DFT results

In2Ga2SeTe3 [R3m], -1.2% biaxial strain in the (0001) plane
functional: PBEsol
atomic volume: 25.4 Å³ per atom

Ba₂O₆SbTl [Fm-3m], -1.5% biaxial strain in the (001) plane
functional: PBEsol
atomic volume: 14.6 Å³ per atom

Nb₅W₂ [R-3m], on the lattice of V5W2
functional: HSE06
electronic DOS in a window of about ±0.2 eV centered on the Fermi energy: 0.610 states/eV per atom

CaIrPb₂ [Cmcm], -2% biaxial strain in the (001) plane
functional: r2SCAN
electronic DOS in a window of about ±0.2 eV centered on the Fermi energy: 0.478 states/eV per atom
strain energy: 4.540 meV atom⁻¹
mean in-plane normal stress in the tension-positive convention: -1.526 GPa

Se₆Sn₅ [C2/m]
functional: MACE-MPA-0 (machine-learned potential)
bulk modulus B0: 30 GPa

CdPb₄S₂Se₃ [R-3m], on the lattice of Pb4MgS2Se3
functional: PET-OMat-S (machine-learned potential)
Voigt–Reuss–Hill shear modulus: 21.06 GPa
modulus of elasticity (Hill average): 56.09 GPa
second-order elastic constant C11: 79.31 GPa
second-order elastic constant C12: 40.90 GPa
second-order elastic constant C13: 45.27 GPa
second-order elastic constant C33: 79.57 GPa

Be₂Cd₄HgMgTe₈ [Imm2]
functional: HSE06
longest center-to-vertex distance in the Te coordination polyhedron: 2.861 Å

Ag₃Ta₅ [Cmm2]
functional: HSE06
atomic volume: 17.9 Å³ per atom

C₃N₄Zr₇ [R-3m]
functional: r2SCAN
atomic volume: 12.5 Å³ per atom

Al₃Ir₇ [C2/m], +2% biaxial strain in the (010) plane, other dimensions held
functional: r2SCAN
calculated VBM–CBM gap: 0.00 eV

Ge₂STe₃ [P-3m1], on the lattice of Hf2STe3
functional: rev-vdW-DF2
electronic DOS in a window of about ±0.4 eV centered on the Fermi energy: 0.628 states/eV per atom

FeNi9Li2 [P4/mmm]
functional: r2SCAN
calculated VBM–CBM gap: 0.00 eV

In₂Pt [I4/mcm], on the lattice of In2Cu
functional: r2SCAN
electronic DOS in a window of about ±0.4 eV centered on the Fermi energy: 0.348 states/eV per atom

CoF₈Mg₂Zn [P-1], +2.25% shear strain between [100] and [001]
functional: r2SCAN
maximum spin magnetic moment on a single atom: 2.766 Bohr magnetons
strain energy: 1.448 meV atom⁻¹
shear stress component: 1.828 GPa

CaYAu2Sn2 [P-3m1]
functional: rev-vdW-DF2
ΔHf: -0.70 eV per atom

AlHPRb [P6₃mc]
functional: PET-OMAD-S (machine-learned potential)
wavenumber of the lowest-lying optical phonon at the Brillouin zone centre (negative if imaginary): 61.91 cm-1

Fe2CoPd8 [C2/m]
functional: PBEsol
crystallographic density Dx: 11.20 g/cm3
average nearest-neighbor distance ⟨dNN⟩: 2.617 Å
lattice parameter a: 13.74 Å
b-axis length: 3.814 Å
lattice parameter c: 5.972 Å
β angle of the conventional unit cell: 104.6 °

Sr2Au3Ag4 [Fmmm], +0.75% uniaxial strain along [001]
functional: r2SCAN
lattice parameter a: 5.551 Å
b-axis length: 9.688 Å
lattice parameter c: 14.58 Å
crystallographic density Dx: 10.14 g/cm3
average nearest-neighbor distance ⟨dNN⟩: 2.883 Å
minimum first-shell distance around Sr: 3.272 Å

Sn2ZnO3 [P21/m]
functional: rev-vdW-DF2
calculated VBM–CBM gap: 0.83 eV

ZrTiCu [Cmmm]
functional: r2SCAN
atomic volume: 17.3 Å³ per atom

Ti5CrMn6 [Immm], at 5 GPa
functional: r2SCAN
longest center-to-vertex distance in the Mn coordination polyhedron: 3.035 Å
volume change: -2.261 %

Se₇Ta₂TeTi₂ [Pm], -3% biaxial strain in the (001) plane, other dimensions held
functional: r2SCAN+D3(BJ)
electronic DOS in a window of about ±0.4 eV centered on the Fermi energy: 0.414 states/eV per atom
strain energy: 22.25 meV atom⁻¹
mean in-plane normal stress in the tension-positive convention: -5.341 GPa

HfRb₄Se₄ [I-42m]
functional: RS-DDH
calculated minimum direct band gap: 4.389 eV

Al₃N₂P₂Sb [P3m1]
functional: PBEsol
electronic DOS in a window of about ±0.2 eV centered on the Fermi energy: 0.194 states/eV per atom